{"compound": "bare AlN (10-10) substrate", "system": "C atom (bonded to H and 2 C; one of 5 alike) of intact adsorbed MgCp2, coverage 1.08 per nm²", "method": "r2SCAN ΔSCF on r2SCAN+rVV10 geometries", "remark": "its lab check passed, but had no case like this; partly dissociated, with a bond stretched by over 18%", "C 1s BE (vs. E_vac of the adsorbate-free surface, one-point calibration to experiment) [eV]": 289.50}
{"compound": "Ga dangling bond (backed by three As) with added Cl near the interface of Al2O3 on In0.5Ga0.5As(110)", "system": "0.8 Å into the In0.5Ga0.5As from interface 2, the lower (110) face of In0.5Ga0.5As against Al2O3", "method": "DFT-r2SCAN", "remark": "one site in one model; the site was built around H, so may be tight; a lower structure may be missing; the passivant also bonds to other atoms; includes a wider rearrangement of the stack; not checked against measurements", "binding energy of Cl relative to a free Cl atom (positive if bound), charge state 0 before and after binding [eV]": 4.89, "energy gain upon attaching an isolated chlorine atom with the electron chemical potential at the VBM of In0.5Ga0.5As [eV]": 3.98, "E_bind(Cl) (isolated-atom reference, exothermic positive, E_F at midgap of In0.5Ga0.5As) [eV]": 4.07, "E_bind(Cl) (isolated-atom reference, exothermic positive, E_F = E_CBM of In0.5Ga0.5As) [eV]": 4.17}
{"compound": "adsorbed CH2CHCCH2 on Rh(111)", "method": "optB88-vdW//rev-vdW-DF2", "remark": "the same calculation in rev-vdW-DF2 missed its lab check", "E_form using CH4 gas and H2 gas as references [eV]": 2.99}
{"compound": "polar orthorhombic (Pca21) ZrO2 with Ce on 12.5% of the cation sites, with the dopants clustered on neighbouring sites", "system": "stress-free, Zr28Ce4O64 cell, single domain, axis 1 the long one and 3 along the polarization as counted from fluorite", "method": "DFT-PBEsol", "remark": "not checked against measurements", "second-order elastic constant C44 [GPa]": 76, "second-order elastic constant C55 [GPa]": 73, "second-order elastic constant C66 [GPa]": 105}
{"compound": "pristine TiN(100) compared to amorphous Si3N4 bearing NH2 (4.3 nm⁻²) and NH (4.3 nm⁻²)", "system": "initial uptake of bis(ethylcyclopentadienyl)ruthenium after the inhibitor hexanethiol (100 Pa; a full layer wherever it stays), precursor at 10 Pa", "method": "transition-state theory on r2SCAN+rVV10 (no better than guessing on published processes)", "remark": "this method missed its lab check on sticking probabilities; first steps on ideal surfaces, not a film's selectivity; one patch of a glass that a learned potential made; the slab has a lower form; this approach missed its lab check on selectivity; uptake on Si3N4 is rough; uptake on TiN(100) may be too low", "base-10 logarithm of the TiN(100)-to-Si3N4 uptake rate ratio at 150 °C": -57.5, "base-10 logarithm of the TiN(100)-to-Si3N4 uptake rate ratio at 250 °C": -46.4, "base-10 logarithm of the TiN(100)-to-Si3N4 uptake rate ratio at 350 °C": -38.9}
{"compound": "gaseous OsF2", "system": "name: osmium difluoride", "method": "CCSD(T)//ωB97X-D3(BJ)", "remark": "not checked against measurements", "IP_vert [eV]": 9.93, "ionization energy (adiabatic) [eV]": 9.80, "vertical electron affinity [eV]": 2.41, "adiabatic electron affinity EA_ad [eV]": 2.45, "first VDE of the corresponding monoanion [eV]": 2.52}
{"compound": "alpha-aluminum oxide", "space_group": "R-3c", "system": "Ni interstitial defect", "method": "r2SCAN with HSE06 band edges", "remark": "a lower state may be missing; less sure for a partly filled d or f shell; an unsure finite-size correction; the carriers may be the host's own; a charge may not be stable; the host's gap may be too narrow", "(+4/+3) CTL above the VBM [eV]": 0.49, "(+4/+3) CTL below the CBM [eV]": 7.62}
{"compound": "S in place of one Cu atom 2.1 Å below the Cu(111) surface", "method": "rev-vdW-DF2", "remark": "this method missed its lab check on pure metals", "reaction energy for substituting S for Cu, consuming H2S(g) and releasing H2(g) and Cu(s) [eV]": 0.47, "segregation energy E_seg with respect to the same type of site at a depth of 4.1 Å (negative if this site is favoured) [eV]": -0.06}
{"compound": "monoclinic HfO2 of space group P21/c doped with Y (6.25% of cation sites) and Gd (6.25% of cation sites), compensated by vacancies on 3.12% of O sites", "system": "stress-free, one quasi-random Hf28Y2Gd2O62 cell", "method": "r2SCAN+rVV10", "mean atomic charge of Y from Bader analysis [e]": 2.24, "mean atomic charge of Hf from Bader analysis [e]": 2.71, "mean atomic charge of Gd from Bader analysis [e]": 2.20, "mean atomic charge of O from Bader analysis [e]": -1.37}
{"compound": "oxidation of the Si-Si linkage in Si(SiH3)2(OH)-SiH3 (a molecular model of silicon) in aqueous media with HOCl as the oxidant", "system": "3 further explicit waters, etchant at 1 mol/L, one-step oxidation", "method": "ωB97M-V/C-PCM//B3LYP-D4", "remark": "this method missed its lab check", "overall free-energy barrier ΔG‡ (25 °C, largest climb from the reactants or any earlier minimum) [kJ mol⁻¹]": 82.8, "lg(k/s⁻¹) per bond from Eyring theory at 25 °C and c(etchant) = 1 mol/L": -1.7}
{"compound": "free pair of neutral cobalt and osmium atoms", "system": "lowest electronic state found, head-on collision, by centre-of-mass energy", "method": "scalar-relativistic MP2", "remark": "not checked against measurements; lacks spin-orbit coupling, which matters here", "r_min at 100 eV [angstrom]": 1.057}
{"compound": "amorphous In-Ga-Zn-O (In:Ga:Zn = 3:1:2)", "system": "In atom (bonded to 6 O; 2.60 Å from the defect) at interstitial H (charge -1; as a hydroxyl; nearest metals Zn at 2.2 Å, In at 2.4 Å, In at 2.6 Å, In at 2.7 Å and Ga at 3.0 Å)", "method": "LAK on r2SCAN geometries", "remark": "such values missed their lab check, which had only other elements; a learned potential made the glass; metals trap two of the electrons, and in HSE06 such forms are almost never as stable as charge +1", "¹¹⁵In nuclear quadrupole coupling constant (C_Q) [MHz]": -216}
{"compound": "the reaction SiBr3Cl* → SiBr3* + Cl* on Si-terminated NbSi2(10-12)", "method": "RPBE//rev-vdW-DF2", "remark": "the path may rise further; only an estimate, as no saddle converged; the reactant is unbound in this method, so this means little", "activation barrier relative to the adsorbed reactant [eV]": 0.62}
{"compound": "amorphous form of In2O3", "system": "O atom (bonded to 4 In; 3.35 Å from the defect) at interstitial H (charge +1; as a hydroxyl; nearest metals In at 2.6 Å, In at 2.6 Å, In at 2.6 Å, In at 3.1 Å and In at 3.5 Å)", "method": "HSE06 on r2SCAN geometries", "remark": "such values missed their lab check; a learned potential made the glass", "nuclear quadrupole coupling constant C_Q of ¹⁷O [MHz]": 2.22}
{"compound": "RhAl", "space_group": "Pm-3m", "system": "free-standing 0.96 nm diameter [111] nanowire, 28 atoms per repeat, as Al14Rh14", "method": "DFT-r2SCAN", "remark": "this method missed its lab check on elements' work functions", "work function Φ [eV]": 4.61}
{"compound": "PhEt adsorbed on Mo(321)", "system": "PhEt: ethylbenzene", "method": "detailed balance with unit sticking on RPBE//rev-vdW-DF2", "remark": "the same calculation in rev-vdW-DF2 missed its lab check on binding energies", "log10 of the desorption rate constant in s⁻¹ at 200 °C": 9.0, "log10 of the desorption rate constant in s⁻¹ at 300 °C": 10.7, "log10 of the desorption rate constant in s⁻¹ at 400 °C": 11.8}
{"compound": "t-phase HfO2 (P42/nmc) with 12.5% Al (cation-site basis) and 3.12% compensating O vacancies (O-site basis)", "system": "clamped to the polar phase's (111) plane at -2% biaxial strain, in its own lowest orientation, one quasi-random Hf28Al4O62 cell", "method": "r2SCAN+rVV10", "remark": "this method missed its lab check; the tetragonal cell is distorted, and is tetragonal only on average", "one third of the trace of the static dielectric tensor at fixed strain": 23.1, "clamped out-of-plane static dielectric constant, with the fourfold axis tilted about 55° from the normal": 24.3, "smallest principal component of the clamped static dielectric tensor": 17.6, "intermediate principal static dielectric constant (strain-clamped)": 24.5, "largest eigenvalue of the static dielectric tensor at fixed strain": 27.2}
{"compound": "amorphous In-Ga-Zn-O (In:Ga:Zn = 1:2:1)", "system": "Ga atom (bonded to 4 O and 1 H; to 4 O without the defect; 1.95 Å from the defect) at an O vacancy holding two H (charge 0; as two H on metals; the missing O was bonded to 3 In; nearest metals In at 2.1 Å, In at 2.1 Å, In at 2.1 Å, Ga at 3.2 Å and Zn at 3.7 Å)", "method": "LAK on r2SCAN geometries", "remark": "such values missed their lab check; a learned potential made the glass; the sign means little, as η is near 1", "C_Q(⁷¹Ga) [MHz]": -15.2}
{"compound": "wurtzite GaN co-doped with Mg (8.33% of cation sites) and Zr (8.33% of cation sites)", "system": "(0001) film at +2% biaxial strain, one quasi-random Ga40Mg4Zr4N48 cell", "method": "DFT-r2SCAN", "remark": "the same calculation in r2SCAN+rVV10 missed its lab check", "high-frequency dielectric constant perpendicular to the c axis": 5.72, "out-of-plane optical dielectric constant (parallel to c)": 5.80}
{"compound": "adsorbed Cl atom on the bare (111) surface of iridium", "system": "coverage 0.98 per nm²", "method": "vdW-DF2", "remark": "the same calculation in r2SCAN+rVV10 missed its lab check", "ΔE_ads (negative means binding) [eV]": -2.55, "adsorption energy referenced to half a gas-phase Cl2 molecule [eV]": -1.41}
{"compound": "ligand substitution reaction [Al(H2O)6]³⁺ + C2H6O2 → [Al(C2H6O2)(H2O)5]³⁺ + H2O in water", "system": "ligand, in any protonation state: ethylene glycol", "method": "ωB97M-V/SMD//B3LYP-D4 with 12 explicit outer waters plus a DLPNO-CCSD(T) correction found without them", "remark": "the same calculation in ωB97M-V/SMD missed its lab check; the method's mean absolute error on like measurements is 2.3 log units", "log₁₀ K_bind (25 °C)": -1.7}
{"compound": "amorphous Si3N4 surface with 4.3 NH2 nm⁻² and 4.3 NH nm⁻²", "system": "reaction N-H* + Hf(MeCp)2Me2 → N-Hf(MeCp)2Me* + CH4 (Hf(MeCp)2Me2 = dimethylbis(methylcyclopentadienyl)hafnium) at a full inhibitor layer of acetic acid (bound by AcOH + NH2* → C2H3O2* + NH3; 4.3 per nm²), less one molecule per cell,, 1.16 nm² cell", "method": "ωB97M-V//r2SCAN+rVV10", "remark": "not checked against measurements; its edge-sharing tetrahedra may be unusually reactive; one patch of a glass that a learned potential made; the slab has a lower form", "transition-state energy referenced to the reactants at infinite separation [eV]": 0.88, "ΔE_TS, inhibited minus uninhibited surface, each at its best site [eV]": 0.69, "final-state energy with products adsorbed, relative to reactants at infinite separation [eV]": -1.01, "ΔE, separated reactants → separated products [eV]": -0.78}
{"compound": "gas-phase reaction Ir(iPr-amd)(CO)2 → Ir(CO)2 + iPr-amd", "system": "iPr-amd: N,N'-diisopropylacetamidinato", "method": "CCSD(T)//PBE0-D3(BJ)", "remark": "not checked against measurements; spin-orbit coupling is treated only roughly", "bond-breaking enthalpy at 298 K [kJ mol⁻¹]": 441.1}
{"compound": "the gas-phase protolysis Al(C2H5)3 + HCOOH → Al(C2H5)2(HCOO) + C2H6", "method": "ωB97X-D3(BJ)", "Al-O bond length in the first product (bond formed by the reaction) [angstrom]": 1.94, "BO_Mayer(Al–O) of the new bond in product 1": 1.18, "q_Al (Hirshfeld, product 1) [e]": 0.54, "r(H–C) for the bond formed in the second product [angstrom]": 1.10, "Mayer bond order of the second product's new hydrogen–carbon bond": 0.98}
{"compound": "wurtzite Al0.75Sc0.25N with 12.5% La on the cation sublattice", "system": "stress-free, one quasi-random Al30Sc12La6N48 cell", "method": "DFT-HSE06", "low-frequency dielectric constant for E ⊥ c, clamped cell": 11.40, "static dielectric constant along c at fixed strain": 15.29}
{"compound": "Sc(Me-amd)2 adsorbed on Sc/Si-terminated ScSi(010) (axes c < a < b)", "system": "Me-amd: N,N'-dimethylacetamidinate", "method": "RPBE//rev-vdW-DF2", "remark": "the same calculation in rev-vdW-DF2 missed its lab check; the program warned about an electronic state", "formation energy relative to Sc(s), CH4(g), NH3(g) and H2(g) [eV]": 7.27}
{"compound": "reaction Ti(N(CH3)2)2(NH)* → Ti(N(CH3)2)2* + NH* on N/Ti-terminated TiN(100)", "method": "harmonic transition-state theory on rev-vdW-DF2", "remark": "this method missed its lab check on barriers", "log10 k_fwd (s⁻¹) at 200 °C": -14.9, "log10 k_fwd (s⁻¹) at 300 °C": -10.1, "log10 k_fwd (s⁻¹) at 400 °C": -6.8, "log10 of the backward rate constant in site⁻¹ s⁻¹ at 300 °C and unit coverages": 7.2}
{"compound": "the reaction Al(CH3CH(CH2)CH3)(Cp)* → Al(Cp)* + CH3CH(CH2)CH3* on Al/Co-terminated CoAl(110)", "method": "rev-vdW-DF2", "remark": "this method puts whole depositions too far uphill; the program warned about an electronic state", "reaction energy relative to isolated adsorbed species, without coadsorbate interactions [eV]": 0.33}
{"compound": "one Zn atom replacing one Si atom 5.1 Å under the Si-terminated (011) face of PtSi", "system": "axes b < a < c", "method": "rev-vdW-DF2", "remark": "this method missed its lab check on pure metals", "substitutional energy of Zn at the Si site (μ_Zn and μ_Si from the pure solids) [eV]": -0.08}
{"compound": "ZnO in the NaCl (B1) structure containing 25% beryllium on the metal sites", "system": "stress-free, one quasi-random Zn36Be12O48 cell", "method": "HSE06 on r2SCAN+rVV10 geometries", "remark": "the same calculation in r2SCAN+rVV10 missed its lab check", "total energy difference with respect to the wurtzite phase [meV per formula unit]": 368.5}
{"compound": "3C-silicon carbide", "space_group": "F-43m", "system": "B on the C site, 3C polytype, charge 0, spin 1/2, about C1 symmetry, nucleus: Si with 3 C at 1.87 to 1.88 Å and 1 B at 2.02 Å, 2.02 Å from the atom with the most spin", "method": "DD-PBE0 on HSE06 geometries", "remark": "the isotropic part lacks core polarization", "²⁹Si isotropic hyperfine coupling constant [MHz]": -41.2, "axial component b of the ²⁹Si hyperfine tensor (A∥ = a + 2b) [MHz]": -24.5}
{"compound": "nickel monoaluminide (NiAl)", "space_group": "Pm-3m", "system": "APB on (112), with a shift of 1/2[11-1]", "method": "PBEsol on r2SCAN geometries", "remark": "the same calculation in r2SCAN missed its lab check", "planar fault energy [mJ/m²]": 799}